{"compound": "Sc3 Se1 Te2", "space_group": "#12", "method": "r2SCAN+rVV10", "K_0 [GPa]": 74}
{"compound": "MnRuAs", "space_group": "P-62m", "method": "r²SCAN", "K_0 [GPa]": 172}
{"compound": "Cu3 Ir3 S8", "space_group": "#166", "method": "r²SCAN", "K_0 [GPa]": 114}
{"compound": "Ag2NiGeO4", "space_group": "P2/m", "method": "r2SCAN+U", "K_0 [GPa]": 155}